* Ta$_{4}$VS$_{8}$ (Cm, monoclinic): PET-OMat-S (machine-learned potential) (remark: doubtful: the cell and its end members may not have kept one structure) energy of mixing from V5S8 and Ta5S8 in the C2/m structure -0.389 meV/atom
* Ta$_{3}$V$_{2}$S$_{8}$ (C2/m, monoclinic): DFT-r2SCAN (remark: doubtful: the cell and its end members may not have kept one structure) energy of mixing from V5S8 and Ta5S8 in the C2/m structure -14.35 meV/atom